Simulation summary

Within r²SCAN+rVV10, the InP(110) surface carrying 1.4 adsorbed chlorine atoms per nm², with no adsorbates beforehand (1.47 nm² surface cell) (remark: from a provisional projection) is found to have an arithmetic mean of the Cl-P ICOHP over added Cl atoms bonded to 1 P of -6.17 eV and a ⟨ICOBI⟩(Cl–P), added Cl, CN_P = 1 of 0.89.